| compound | symmetry | system | functional | remark | density of states within about 0.2 eV of the Fermi energy [states/eV per atom] |
|---|---|---|---|---|---|
| SSeTa | - | 2D sheet, same cell size and shape as MoSSe | DFT (PBEsol) | - | 0.889 |
| intermetallic Au₄CuIn₄ | I4̄2m | - | HSE06 hybrid DFT | - | 0.273 |
| intermetallic Mg₄RhAu | Cmmm | - | HSE12s | - | 0.328 |
| vanadium tungsten sulfide (VW₂S₆) | Cm | - | vdW-DF2 | doubtful: the average over energy may be far from the value at the Fermi level itself, and can even change the other way | 0.376 |